MnAlF₇ (Imma), element: Li; DFT-r2SCAN; average binding energy of interstitial Li: 4.92 eV; average Li intercalation voltage: 4.92 V; relative volume change on filling with lithium: 10.3 %; incorporated Li content x (atoms/f.u.): 1; decomposition energy after filling with lithium (negative if stable): 41 meV/atom